InGaZnO₄ (amorphous, low density, 4.75 g/cm³), Ga atom (bonded to 4 O; 2.38 Å from the defect) at interstitial H (charge -1; as a hydroxyl; nearest metals Ga at 2.4 Å, In at 2.5 Å, Zn at 2.7 Å, In at 2.9 Å and In at 3.0 Å) by HSE06 on r2SCAN geometries (remark: such values missed their lab check; a learned potential made the glass; metals trap two of the electrons, and in HSE06 such forms are almost never as stable as charge +1; the sign means little, as η is near 1) → ⁷¹Ga QCC (C_Q) 20.4 MHz